Computed values

NbRu2Al (#123) was studied in AM05 (remark: doubtful: it includes the strain energy of another functional's geometry), where its formation energy equals -0.52 eV atom⁻¹.
Within PET-OMAD-S (machine-learned potential), Pt4GeSi (#12) is found to have a formation energy of -0.57 eV atom⁻¹.
NbWTe4 (Pmn21) was studied in SevenNet-0 (machine-learned potential) (remark: doubtful: it includes the strain energy of another functional's geometry), where its formation energy equals -0.31 eV atom⁻¹.
PtPdSi2 (#26) was studied in WC (remark: doubtful: it includes the strain energy of another functional's geometry), where its formation energy equals -0.65 eV atom⁻¹.